First-principles data

Au1 C1 V2 (space group R-3m) | DFT-r2SCAN | unscreened Drude ħω_p 4.43 eV | minimum unscreened plasma energy over polarizations 3.48 eV | lowest plasmon frequency 11.96 eV | plasmonic quality factor −ε<sub>1</sub>/ε<sub>2</sub> at 633 nm 0.09 | α<sub>s</sub> (opaque sample) 40 % | T<sub>vis</sub> of a 10 nm film 19 %
Ba3 Cu2 Ga3 (space group C2/m) | DFT-r2SCAN | unscreened Drude ħω_p 3.03 eV | minimum unscreened plasma energy over polarizations 2.24 eV | lowest plasmon frequency 9.63 eV | plasmonic quality factor −ε<sub>1</sub>/ε<sub>2</sub> at 633 nm 0.41 | α<sub>s</sub> (opaque sample) 41 % | T<sub>vis</sub> of a 10 nm film 37 %
Zr2NiPd3Al2 (space group P3m1) | DFT-r2SCAN | unscreened Drude ħω_p 4.37 eV | minimum unscreened plasma energy over polarizations 3.43 eV | lowest plasmon frequency 13.93 eV | α<sub>s</sub> (opaque sample) 48 % | T<sub>vis</sub> of a 10 nm film 26 % | hyperbolic window width 0.00 eV
Cu2 In3 La3 Pd1 (space group P-62m) | DFT-r2SCAN | unscreened Drude ħω_p 2.99 eV | minimum unscreened plasma energy over polarizations 2.34 eV | lowest plasmon frequency 11.83 eV | α<sub>s</sub> (opaque sample) 43 % | T<sub>vis</sub> of a 10 nm film 21 % | hyperbolic window width 0.00 eV
Cr2 Zr1 (space group I4<sub>1</sub>/amd) | DFT-r2SCAN | unscreened Drude ħω_p 2.74 eV | minimum unscreened plasma energy over polarizations 2.66 eV | lowest plasmon frequency 9.08 eV | α<sub>s</sub> (opaque sample) 42 % | T<sub>vis</sub> of a 10 nm film 18 % | hyperbolic window width 0.00 eV
Rh1 Ru1 Sc1 Ti1 (space group P4mm) | DFT-r2SCAN | unscreened Drude ħω_p 2.98 eV | minimum unscreened plasma energy over polarizations 2.72 eV | lowest plasmon frequency 10.77 eV | α<sub>s</sub> (opaque sample) 44 % | T<sub>vis</sub> of a 10 nm film 22 % | hyperbolic window width 0.00 eV
Al1 Au4 Mg2 Sr1 (space group R-3m) | DFT-r2SCAN | unscreened Drude ħω_p 5.11 eV | minimum unscreened plasma energy over polarizations 3.86 eV | plasmonic quality factor −ε<sub>1</sub>/ε<sub>2</sub> at 633 nm 0.31 | α<sub>s</sub> (opaque sample) 31 % | T<sub>vis</sub> of a 10 nm film 20 % | hyperbolic window width 0.00 eV
Fe2 Ge1 La1 Si1 (space group I4mm) | DFT-r2SCAN | unscreened Drude ħω_p 3.54 eV | minimum unscreened plasma energy over polarizations 3.35 eV | lowest plasmon frequency 15.17 eV | α<sub>s</sub> (opaque sample) 49 % | T<sub>vis</sub> of a 10 nm film 30 % | hyperbolic window width 0.00 eV
MgRhCu4 (space group F-43m) | DFT-r2SCAN | unscreened Drude ħω_p 4.55 eV | lowest plasmon frequency 7.19 eV | plasmonic quality factor −ε<sub>1</sub>/ε<sub>2</sub> at 633 nm 0.34 | α<sub>s</sub> (opaque sample) 33 % | T<sub>vis</sub> of a 10 nm film 17 % | mean ε2 over 800–2500 nm (interband only, no Drude term) 45
Fe1 Mn1 V2 (space group Fm-3m) | DFT-r2SCAN | unscreened Drude ħω_p 4.62 eV | lowest plasmon frequency 15.63 eV | α<sub>s</sub> (opaque sample) 43 % | T<sub>vis</sub> of a 10 nm film 23 % | mean ε2 over 800–2500 nm (interband only, no Drude term) 34
B2 Pt8 Zn1 (space group C2/m) | DFT-r2SCAN | unscreened Drude ħω_p 4.05 eV | minimum unscreened plasma energy over polarizations 3.81 eV | lowest plasmon frequency 23.76 eV | plasmonic quality factor −ε<sub>1</sub>/ε<sub>2</sub> at 633 nm 0.32 | α<sub>s</sub> (opaque sample) 37 % | T<sub>vis</sub> of a 10 nm film 25 %
Au8 Sc1 Zn2 (space group C2/m) | DFT-r2SCAN | unscreened Drude ħω_p 4.75 eV | minimum unscreened plasma energy over polarizations 4.31 eV | plasmonic quality factor −ε<sub>1</sub>/ε<sub>2</sub> at 633 nm 0.61 | α<sub>s</sub> (opaque sample) 32 % | T<sub>vis</sub> of a 10 nm film 21 % | hyperbolic window width 0.00 eV